Crystal & Symmetry & Case & Method & Remark & Result \\
\hline
Al$_{4}$RuSc$_{5}$ & P4/mmm, no. 123 & - & LDA & - & electronic density of states near the Fermi level (within about 0.2 eV) 0.397 states/eV per atom \\
RhCr$_{5}$ & P4/mmm, no. 123 & (110) face, slab thickness = 8.0 Å & r2SCAN & doubtful: the cells may be in different spin or electronic states, so their differences needn't come from the stated change & electronic density of states near the Fermi level (within about 0.2 eV) 0.892 states/eV per atom; near-E$_{F}$ spin polarization 57.38 %; maximum spin magnetic moment on a single atom 3.775 Bohr magnetons \\
PbO$_{2}$ & - & thin (010)-oriented layer, ≈15 Å thick, O → S substitution at the outermost O sites & PBEsol & - & electronic density of states near the Fermi level (within about 0.2 eV) 0.125 states/eV per atom \\
ordered LaPd$_{2}$In$_{0.5}$Al$_{0.5}$ & P$\bar{3}$m1, no. 164 & (10$\bar{1}$0) face, slab thickness = 11.7 Å & r2SCAN+rVV10 & doubtful & electronic density of states near the Fermi level (within about 0.2 eV) 0.557 states/eV per atom \\
RuMnNbTi & P4mm, no. 99 & (110) face, slab thickness = 10.7 Å & HSE06 & - & electronic density of states near the Fermi level (within about 0.2 eV) 0.441 states/eV per atom \\
Ti$_{2}$Te & I4/mmm, no. 139 & - & mBEEF & - & electronic density of states near the Fermi level (within about 0.2 eV) 0.708 states/eV per atom; mean Fermi velocity ⟨v$_{F}$⟩ 3.967 10⁵ m/s \\
Sn$_{4}$Pt$_{3}$ & C2/m, no. 12 & (001) face, slab thickness = 10.8 Å & PBEsol & - & electronic density of states near the Fermi level (within about 0.2 eV) 0.519 states/eV per atom \\
RuMoWV & F$\bar{4}$3m, no. 216 & (110) face, slab thickness = 4.3 Å & r2SCAN & - & electronic density of states near the Fermi level (within about 0.2 eV) 0.889 states/eV per atom \\